formula & space group & system & measured & method & remark & result \\
\hline
ordered GaP$_{0.5}$As$_{0.5}$ & P3m1 & cell parameters taken from In$_{2}$PAs & - & PBEsol & doubtful & elastic constant C$_{44}$ 29.11 GPa; ν (Hill average) -0.004; longitudinal acoustic velocity (polycrystalline average) 4.063 km s⁻¹; S-wave velocity of the polycrystalline material 2.879 km s⁻¹; Debye temperature from elastic wave velocities 310.6 K \\
Cd$_{2}$HgZn$_{3}$S$_{6}$ & P3m1 & - & - & HSE06@PBE & - & calculated energy gap 1.71 eV \\
FeLa$_{2}$BiO$_{6}$ & R$\bar{3}$ & +0.8% uniaxial strain parallel to [1$\bar{1}$00] & - & r2SCAN & - & total magnetic moment per atom 0.50 μB/atom \\
InAg$_{3}$ & Fm$\bar{3}$m & cell parameters taken from InSn$_{3}$ & - & PBEsol & - & mean nearest-neighbor separation 3.247 Å; average nearest-neighbor distance at the 8-coordinate Ag site 3.247 Å \\
TaTi$_{5}$C$_{4}$Si$_{2}$ & P$\bar{3}$m1 & - & - & PET-OMat-S (machine-learned potential) & without LO-TO splitting & highest phonon wavenumber at q = 0 (without LO–TO splitting) 666 cm-1 \\
Ta3NbO10 & Amm2 & +1% uniaxial strain along [100] & - & PBEsol & - & lattice constant a 7.214 Å; b-axis lattice constant 7.150 Å; unit-cell edge length c 9.431 Å; ρ 5.433 g cm⁻³; mean nearest-neighbor separation 1.868 Å; shortest center-to-vertex distance in the Nb coordination polyhedron 1.854 Å \\
ordered Mg$_{0.5}$Zn$_{0.5}$O & Cm & - & Mg0.5Zn0.5O (alloy): band gap 4.5 eV (film, metastable solid solution) & TPSS & - & calculated energy gap 2.12 eV \\
MgCd$_{2}$ZnTe$_{4}$ & Cm & biaxial ε$_{∥}$ = -1%, (001) plane & - & PBE & - & lattice constant a 15.05 Å; b-axis lattice constant 4.535 Å; unit-cell edge length c 8.031 Å; ρ 5.065 g cm⁻³; mean nearest-neighbor separation 2.755 Å; shortest center-to-vertex distance in the Cd coordination polyhedron 2.835 Å \\